Calculations on the (110) surface of Hf3ZrPd2 in P4mm (4.6 Å film) with HSE06 (remark: doubtful: it includes the strain energy of another functional's geometry) yield a surface formation energy of 1.88 J/m2.

With PBEsol, we obtain for the (010) surface of ScInGa$_{2}$N$_{4}$ (scandium indium gallium nitride) in C2/m (film thickness 6.3 Å) a surface formation energy of 1.76 J/m2.

With HSE06, we obtain for the (11$\bar{2}$0) surface of BeCd$_{2}$ZnS$_{4}$ (beryllium cadmium zinc sulfide) in R3m (film thickness 7.7 Å) a surface formation energy of 0.25 J/m2.

With LDA, we obtain for the BaSrCdPBi (110) surface in Cmc2$_{1}$ (film thickness 13.3 Å) (remark: doubtful: it includes the strain energy of another functional's geometry) a surface formation energy of 0.81 J/m2.

With LDA, we obtain for the (001) surface of Rh$_{2}$MoO$_{6}$ (rhodium molybdenum oxide) in P4$_{2}$/mnm (film thickness 13.5 Å) (remark: doubtful: it includes the strain energy of another functional's geometry) a surface formation energy of 1.93 J/m2.

Calculations on the (010) surface of GdO$_{2}$ (gadolinium oxide) in C2/m (film thickness 3.9 Å) with LDA+U+SOC (remark: doubtful: it includes the strain energy of another functional's geometry) yield a surface formation energy of 1.32 J/m2.

With PET-OMat-S (machine-learned potential), we obtain for the (10$\bar{1}$0) surface of GaAl$_{2}$As$_{3}$ (gallium aluminum arsenide) in P6$_{3}$mc (film thickness 6.9 Å) a surface formation energy of 0.57 J/m2.

Calculations on the InNb$_{4}$C$_{2}$Se (11$\bar{2}$0) surface in P$\bar{6}$m2 (film thickness 4.8 Å) with PBEsol yield a surface formation energy of 2.18 J/m2.

Calculations on the Cs$_{2}$Sb$_{2}$Al$_{2}$O$_{7}$ (10$\bar{1}$1) surface in P$\bar{3}$m1 (film thickness 8.7 Å) with rSCAN (remark: doubtful: it includes the strain energy of another functional's geometry) yield a surface formation energy of 0.78 J/m2.

Calculations on the (100) surface of SrCuZnGe2 in P4/nmm (4.3 Å film) with HSE03 (remark: doubtful: it includes the strain energy of another functional's geometry) yield a surface formation energy of 0.76 J/m2.

With HSE06, we obtain for the (100) surface of Cu-Sn compound Cu$_{3}$Sn in I4/mmm (film thickness 3.8 Å) (remark: doubtful: it includes the strain energy of another functional's geometry) a surface formation energy of 0.98 J/m2.

Calculations on the CuAl2-type NiTa$_{2}$ (100) surface in I4/mcm (film thickness 9.2 Å) with EAM (force field) yield a surface formation energy of 2.48 J/m2.